Calculated properties

SiH2I2 adsorbed on silicon-terminated IrSi(011) (lattice axes b < a < c) with a precoverage of 5.1 F per nm², surface cell area 1.57 nm²
functional: r²SCAN+rVV10//rev-vdW-DF2
remark: the same calculation in rev-vdW-DF2 missed its lab check on clean surfaces; it may split as it lands
energy of adsorption (negative = exothermic): -0.99 eV

SF6 on the (111) face of fluorinated bixbyite Y2O3 with 3.1 bridging F/nm², adsorbed as the whole molecule, 0.52 per square nanometre
functional: ωB97M-V//r²SCAN+rVV10
remark: not checked against measurements
adsorption energy, defined as E(adsorbate/surface) − E(surface) − E(free adsorbate): -0.48 eV

ScCl3(ads) on (Al,Sc)-terminated Al3Sc(111) with C2H5(ads) already present at 5.2 nm⁻², surface cell area 1.16 nm²
functional: optB88-vdW//rev-vdW-DF2
remark: the same calculation in rev-vdW-DF2 missed its lab check on clean surfaces
energy of adsorption (negative = exothermic): -1.38 eV

Zr(NEtMe)4 adsorbed on bare GaAs(110), adsorbed as the whole molecule, 0.55 per square nanometre
functional: ωB97M-V//r²SCAN+rVV10
remark: the same calculation in r2SCAN+rVV10 missed its lab check
adsorption energy, defined as E(adsorbate/surface) − E(surface) − E(free adsorbate): -2.26 eV

CHF3 adsorbed on amorphous HfO2 with 6.7 F per nm², coverage 0.84 per nm², intact
functional: rev-vdW-DF2//r²SCAN+rVV10
remark: not checked against measurements; one small patch, and a learned potential made the glass; the surface is metastable, as it has a lower form
adsorption energy, defined as E(adsorbate/surface) − E(surface) − E(free adsorbate): -0.49 eV

SiMe2(NMe2)2 adsorbed on θ-TaN(0001), with a full layer of NH in the places of the next N, adsorbed as the whole molecule, 1.12 per square nanometre
functional: r²SCAN+rVV10
remark: not checked against measurements; an idealized termination
adsorption energy, defined as E(adsorbate/surface) − E(surface) − E(free adsorbate): -0.66 eV

MeOH adsorbed on fluorinated wurtzite ZnO(0001), with 5.6 bridging F per nm², coverage 0.92 per nm², intact
functional: rev-vdW-DF2//r²SCAN+rVV10
remark: not checked against measurements; the slab has an unscreened polarization field; a bond of the surface opens
adsorption energy, defined as E(adsorbate/surface) − E(surface) − E(free adsorbate): -1.13 eV

SiMe3(NMe2) adsorbed on hydroxylated MgO(111), with 13.1 bridging OH per nm², adsorbed as the whole molecule, 1.09 per square nanometre
functional: HSE06-D3//r²SCAN+rVV10
remark: not checked against measurements
adsorption energy, defined as E(adsorbate/surface) − E(surface) − E(free adsorbate): -0.80 eV

SF6/Si0.5Ge0.5(100) adsorption system, clean p(2×2) substrate with buckled dimers, adsorbed as the whole molecule, 0.82 per square nanometre
functional: rev-vdW-DF2//r²SCAN+rVV10
remark: the same calculation in r2SCAN+rVV10 missed its lab check; one random arrangement of the alloy; at best metastable, as a reacted form is lower in r2SCAN+rVV10
adsorption energy, defined as E(adsorbate/surface) − E(surface) − E(free adsorbate): -0.23 eV

Al/Cu-terminated θ-CuAl2(101) with adsorbed cyclo[CH2CH2CH2CH2CH2]
functional: RPBE//rev-vdW-DF2
remark: the same calculation in rev-vdW-DF2 missed its lab check
energy of adsorption (negative = exothermic): 0.19 eV
formation energy referenced to gas-phase CH4 and H2: 4.30 eV

MoO2Cl2* on Al-precovered Mo(321), 5.4 Al nm⁻², surface cell area 1.11 nm²
functional: optB88-vdW//rev-vdW-DF2
remark: the same calculation in rev-vdW-DF2 missed its lab check on clean surfaces; it may split as it lands
energy of adsorption (negative = exothermic): -5.36 eV

PH3/AlN(0001) with OH and H2O on the top-layer Al atoms in a 3:1 ratio, adsorbed as the whole molecule, 1.00 per square nanometre
functional: rev-vdW-DF2//r²SCAN+rVV10
remark: not checked against measurements; the slab has an unscreened polarization field; the surface is metastable, as it has a lower form
adsorption energy, defined as E(adsorbate/surface) − E(surface) − E(free adsorbate): -0.23 eV

NO* on dmbd-precovered Ru(0001) (1.3 dmbd/nm²), 1.59 nm² cell, dmbd: 2,3-dimethylbutadiene
functional: optB88-vdW//rev-vdW-DF2
remark: the same calculation in rev-vdW-DF2 missed its lab check on clean surfaces
energy of adsorption (negative = exothermic): -2.94 eV

iodine atom adsorbed on Ni/Si-terminated NiSi (111) with a prior I coverage of 6.0 per nm², surface cell area 1.16 nm²
functional: optB88-vdW//rev-vdW-DF2
remark: the same calculation in rev-vdW-DF2 missed its lab check on clean surfaces; the surface itself rearranges; the layer rearranges into a higher form than its reference, and a lower one may exist
energy of adsorption (negative = exothermic): -1.47 eV
coverage-induced change in adsorption energy from the clean surface (positive if weaker): 1.33 eV

AlClF2 adsorbed on the Al/Ru-terminated RuAl(110) surface
functional: r²SCAN+rVV10//rev-vdW-DF2
remark: the same calculation in rev-vdW-DF2 missed its lab check; some starts fell apart, so it may be short-lived; the slab's lower magnetic state isn't used
energy of adsorption (negative = exothermic): -2.27 eV
formation energy relative to Al(s), HCl(g), HF(g) and H2(g): -5.85 eV

WF6 adsorbed on a free monolayer of MoSe2, coverage 0.66 per nm², intact
functional: HSE06-D3//r²SCAN+rVV10
remark: not checked against measurements
adsorption energy, defined as E(adsorbate/surface) − E(surface) − E(free adsorbate): -0.45 eV